Calculated properties

Crystal  Case  Method  Remark  Shortest nonbonded distance from adsorbate Zr to surface Cl [Å]  Largest change in Zr-N bond length on adsorption [Å]
Zr(NEtMe)4 adsorbed on Ge(100)-(2×1), with one Cl on each dimer atom  molecular adsorbate, areal density 0.39 nm⁻²  r²SCAN+rVV10  the gap nearly closes, so it's sensitive to the cell and method; at best metastable, as a reacted form is lower in r2SCAN+rVV10  3.70  0.025